At the PBEsol level, Au₃PbSi (#38) shows an average volume per atom of 20.7 Å³/atom.
At the r2SCAN+rVV10 level, YHfO2N (R3m) shows a ΔH_f of -3.21 eV/atom.
At the r²SCAN level, α-NaOH shows a ρ of 2.09 g/cm^3 and a decomposition energy ΔE_d (compound minus competing phases) of 9 meV atom⁻¹. When NaOH (Cmcm) is measured, the density is 2.03 g/cm³.
At the r2SCAN, averaged at 300 K level, GaAsO₄ (#82) shows an avg. m_h* of 7.37 m₀.
At the a learned potential, Reuss's bound at 300 K, on a structure that the potential relaxed and DFT didn't level, NdGdB2O6 (P21/m) shows a bulk modulus in the Reuss approximation at 300 K computed with a machine-learned force field of 118.7 GPa.
According to a learned potential, harmonic, on a structure that the potential relaxed and DFT didn't, Mg₅Hg₃Sb (#193) has a wavenumber of the lowest-lying q = 0 optical phonon computed with an ML potential (negative for an unstable mode) of -32 cm⁻¹, a highest Γ-point phonon frequency without LO-TO splitting (machine-learning potential) of 263 cm⁻¹, a lowest vibrational wavenumber among modes that double the unit cell (machine-learned force field, negative when imaginary) of -41 cm⁻¹, a largest imaginary phonon frequency from a machine-learning potential (given as negative, 0 if none) of -41 cm⁻¹ and a phonon ω_max (MLIP) of 263 cm⁻¹.
At the HSE06 level, Hg(SCN)₂ (#12) shows a calculated smallest valence-to-conduction band separation at the same k-point of 3.56 eV.
According to HSE06 with spin-orbit coupling, Hg₃W₇As₂S₁₂ (#174) has a spin splitting at the bottom of the conduction band with the HSE06 hybrid functional of 22 meV, an E_g (HSE06+SOC) of 1.38 eV, a HSE06 spin splitting at the valence band maximum of 504 meV, a HSE06 lowest direct band gap minus fundamental band gap, both including spin–orbit coupling of 0.00 eV and a valence-band-edge valley splitting calculated with HSE06 of 504 meV.
At the r2SCAN+rVV10 level, RuSn₂ (#140) shows a total magnetic moment per atom of 0.00 μB per atom.
According to DD-RSH-CAM with spin-orbit coupling, CsAu (#221) has a calculated E_g of 1.14 eV. In experiments on CsAu (Pm-3m), the optical gap is 2.6 eV (CsCl type, 298 K).
At the HSE06+D3 level, Li₂C₂O₄ (#14) shows an average volume per atom of 9.1 Å³/atom.
At the PBEsol level, LiCaLaN₂ (#156) shows a calculated smallest valence-to-conduction band separation at the same k-point of 1.59 eV.